Computed values

formula; symmetry; system; functional; result
NiSe₅; Cmmm, No. 65; -; r2SCAN meta-GGA; "Néel temperature 277 K; mean-field transition temperature TMF 406 K; asymptotic Curie temperature -29 K; bandwidth of the spin-wave dispersion 455 meV"
As₂TeSe₂; R3m, No. 160; free carriers (electrons); HSE06 + SOC; peak relaxation-time-normalized power factor at 600 K with S at least 100 μV K⁻¹ in absolute value 43 ×10¹⁰ W/(m K² s)
MgIn2SnAs4; I-42m; -; r2SCAN+rVV10; "1D u_rms(Mg) at 298 K 0.121 angstrom; 1D u_rms(In) at 298 K 0.113 angstrom; 1D u_rms(Sn) at 298 K 0.104 angstrom; 1D u_rms(As) at 298 K 0.105 angstrom"
NaCu₂Se₂O₁₀H₂; C2/m, No. 12; -; r2SCAN meta-GGA; "valence-band hole effective mass at an angle of 8° to the reciprocal axis a* 2.5 m0; hole effective mass along the b axis 2.7 m0; hole mass 8° off the c-axis 7.4 m0"